- FeScTeO6 (space group P42nm): r2SCAN+U mean local plus induced spin moment per Fe atom 5 μ_B
- Ca3CuAu6Ge4 (space group Imm2): DFT-r2SCAN K0 86 GPa
- Ca2Zn5Si3 (space group P-4m2): DFT-r2SCAN average Bader volume of Ca 14.1 Å³, average Bader volume of Zn 18.2 Å³, average Bader volume of Si 20.8 Å³
- Li5NBr2 (space group Immm): DFT-r2SCAN electron m* (∥ a) 0.36 m₀, electron effective mass me* along the b direction 0.38 m₀, me* along c 0.43 m₀
- Ni3Pt2 (space group R-3m): DFT-r2SCAN single-crystal elastic constant C11 396 GPa, single-crystal elastic constant C12 161 GPa, single-crystal elastic constant C13 131 GPa, single-crystal elastic constant C33 372 GPa, single-crystal elastic constant C44 91.2 GPa, single-crystal elastic constant C14 -29.3 GPa
- Rb2LiCoF6 (space group Immm): r2SCAN+U ΔHf -2.8 eV per atom
- MgPdIn (space group Pnma): DFT-r2SCAN average Bader volume of Mg 6.4 Å³, average Bader volume of Pd 26.4 Å³, average Bader volume of In 23.0 Å³
- Ga5Sn2 (space group C2/m): DFT-r2SCAN DOS at EF with SOC 0.37 per eV per atom
- AgCuSn2S4 (space group Fmm2): DFT-r2SCAN real permittivity ε′ at 633 nm 4.3, absorptive part ε2 of the complex permittivity for 633 nm light 3.2
- ZnSc2GeO6 (space group R3): DFT-r2SCAN in-plane electron effective mass m*ab 0.58 m₀, me* along c 0.47 m₀
- Na2NiVS4 (space group P-1): r2SCAN shifted to the HSE06 gap refractive index (589 nm, 20° from c) 2.31, principal refractive index at 589 nm (26° from b) 2.50, index of refraction for a-polarized light (589 nm) 2.94
- CeEuAgTe2Se (space group Cmcm): r2SCAN+rVV10 magnetization M 1.3 μ_B/atom